## fluorinated m-ZrO$_2$($\bar{1}$11) with 18.0 F/nm², reaction ZrCl3* + F* + HCl(g) → ZrCl4* + HF(g) at a top Zr atom (originally bonded to 6 F; already out on the surface, 6.4 Å from its lattice site), in a rebuilt form of the surface, 1.33 nm² cell
HSE06-D3(BJ)//r2SCAN+rVV10 results
remark: not checked against measurements; a state may be metastable; the surface has many rebuilt forms, and lower ones may exist; the surface is metastable, as it has a lower form
reaction energy of the ligand's uptake: 0.36 eV